DFT results

HSE predicts that the (1 0 0) In₃BiTe₄ surface (I4/mmm, no. 139) (thickness t = 6.2 Å) (remark: doubtful) has a near-Fermi-level density of states (DOS, window half-width ≈ 0.2 eV) of 0.329 states/eV per atom. r2SCAN+D4 gives the (0 1 0) BaAg₅Ga₂ surface (Immm, no. 71) (thickness t = 7.5 Å) (remark: doubtful) a near-Fermi-level density of states (DOS, window half-width ≈ 0.2 eV) of 0.458 states/eV per atom. BEEF-vdW predicts that a (100) film of TiMo2Al2 (about 10 Å thick (on the ordered crystal's own axes), with Co for the outermost Al) has a near-Fermi-level density of states (DOS, window half-width ≈ 0.2 eV) of 0.955 states/eV per atom, an electron spin polarization in an energy window around EF of -11.14 % and a largest local magnetic moment (spin contribution) of 1.279 Bohr magnetons. DFT-LDA gives the (101̄0) Zr₃RuRh₂ surface (P3̄m1, no. 164) (thickness t = 8.0 Å) a near-Fermi-level density of states (DOS, window half-width ≈ 0.2 eV) of 0.743 states/eV per atom. HISS gives the (1 0 0) ScFeSi surface (I4/mmm, no. 139) (thickness t = 5.8 Å) a near-Fermi-level density of states (DOS, window half-width ≈ 0.2 eV) of 0.268 states/eV per atom, an electron spin polarization in an energy window around EF of 12.13 % and a largest local magnetic moment (spin contribution) of 2.570 Bohr magnetons. GAM gives the (1 0 0) Co₂PtPd surface (P4/nmm, no. 129) (thickness t = 6.6 Å) a near-Fermi-level density of states (DOS, window half-width ≈ 0.2 eV) of 1.280 states/eV per atom, an electron spin polarization in an energy window around EF of -75.27 % and a largest local magnetic moment (spin contribution) of 2.139 Bohr magnetons. r²SCAN predicts that the (1 0 0) Sr₃BiS₄ surface (I4/mmm, no. 139) (thickness t = 15.0 Å) has a near-Fermi-level density of states (DOS, window half-width ≈ 0.2 eV) of 0.109 states/eV per atom. HSE12s gives the (1 0 0) Fe₃Pt₂Ni surface (C2/m, no. 12) (thickness t = 12.8 Å) a near-Fermi-level density of states (DOS, window half-width ≈ 0.2 eV) of 0.320 states/eV per atom, an electron spin polarization in an energy window around EF of -27.26 % and a largest local magnetic moment (spin contribution) of 3.600 Bohr magnetons. GGA-PBEsol gives the (1 0 1) NbPd₂Al₃ surface (P4/mmm, no. 123) (thickness t = 11.3 Å) (remark: doubtful) a near-Fermi-level density of states (DOS, window half-width ≈ 0.2 eV) of 0.444 states/eV per atom. GGA-PBEsol predicts that the (112̄0) Sc₄Cu₂ZnAl surface (R3̄m, no. 166) (thickness t = 9.3 Å) has a near-Fermi-level density of states (DOS, window half-width ≈ 0.2 eV) of 1.037 states/eV per atom. r2SCAN+SOC predicts that the (110) surface of Sc2Hf2N3 (C2/m) (9.1 Å film) has a near-Fermi-level density of states (DOS, window half-width ≈ 0.2 eV) of 0.549 states/eV per atom. HSE predicts that a (110) film of Fe4PtNi (about 8 Å thick (on the ordered crystal's own axes)) has a near-Fermi-level density of states (DOS, window half-width ≈ 0.2 eV) of 0.354 states/eV per atom, an electron spin polarization in an energy window around EF of -50.40 % and a largest local magnetic moment (spin contribution) of 3.387 Bohr magnetons. HSE12s predicts that the (0001) Ti₃Mo₂ surface (R3̄m, no. 166) (thickness t = 13.7 Å) has a near-Fermi-level density of states (DOS, window half-width ≈ 0.2 eV) of 0.938 states/eV per atom. GGA-PBEsol predicts that the (1 1 0) Sr₅Au₄Ge surface (P4/mmm, no. 123) (thickness t = 10.6 Å) has a near-Fermi-level density of states (DOS, window half-width ≈ 0.2 eV) of 0.593 states/eV per atom. HSE06+D3(BJ) gives a freestanding sheet of Hf₃TaS₂Se₆ (P2/m, no. 10) (1L nanosheet) (remark: doubtful) a near-Fermi-level density of states (DOS, window half-width ≈ 0.2 eV) of 0.253 states/eV per atom. r2SCAN+SOC predicts that the (001) surface of SrIn2Bi (Pmmn) (15.2 Å film) has a near-Fermi-level density of states (DOS, window half-width ≈ 0.2 eV) of 0.409 states/eV per atom. HSE12s gives the (1 0 0) La₅IrGa₂ surface (Pbam, no. 55) (thickness t = 15.8 Å) a near-Fermi-level density of states (DOS, window half-width ≈ 0.2 eV) of 0.858 states/eV per atom. HSE gives BaAuIn₂Si (I4mm, no. 107) a near-Fermi-level density of states (DOS, window half-width ≈ 0.2 eV) of 0.268 states/eV per atom. r2SCAN+rVV10 predicts that the (11-20) surface of CoNi2Cu (R-3m) (3.7 Å film) has a near-Fermi-level density of states (DOS, window half-width ≈ 0.2 eV) of 0.858 states/eV per atom, an electron spin polarization in an energy window around EF of -65.15 % and a largest local magnetic moment (spin contribution) of 2.157 Bohr magnetons. GGA-PBEsol predicts that the (110) surface of MnNi2Zn (Fm-3m) (8.0 Å film) has a near-Fermi-level density of states (DOS, window half-width ≈ 0.2 eV) of 0.563 states/eV per atom and a largest local magnetic moment (spin contribution) of 3.634 Bohr magnetons. BEEF-vdW predicts that Pt₃Zn₂ (R3̄m, no. 166) has a near-Fermi-level density of states (DOS, window half-width ≈ 0.2 eV) of 0.509 states/eV per atom. r²SCAN gives the (112̄0) Ca₂Ni₃CuSi₂ surface (P3m1, no. 156) (thickness t = 7.9 Å) (remark: doubtful) a near-Fermi-level density of states (DOS, window half-width ≈ 0.2 eV) of 0.641 states/eV per atom. GGA-PBEsol gives the (101̄0) CoAl₆Ge₂ surface (P6̄2m, no. 189) (thickness t = 23.0 Å) a near-Fermi-level density of states (DOS, window half-width ≈ 0.2 eV) of 0.302 states/eV per atom. HSE predicts that the (100) surface of BaAg5Zn2 (Immm) (10.4 Å film) has a near-Fermi-level density of states (DOS, window half-width ≈ 0.2 eV) of 0.347 states/eV per atom.